Within LAK on r2SCAN geometries, an O atom (neighbours Ga at 1.85 Å (which has 4 O), Zn at 1.91 Å (3 O), Zn at 2.06 Å (4 O), Zn at 2.08 Å (3 O); 3.04 Å from the defect) at an O vacancy (charge 0; the missing O was bonded to 1 Ga and 3 Zn; nearest metals Ga at 1.6 Å, Zn at 1.7 Å, Zn at 2.5 Å, Zn at 2.6 Å and Zn at 3.7 Å) in low-density non-crystalline InGaZnO4 (mass density 5.24 g/cm³) (remark: such values missed their lab check; a learned potential made the glass) is found to have a quadrupole coupling C_Q of ¹⁷O of 2.28 MHz and a field-gradient asymmetry η of 0.86.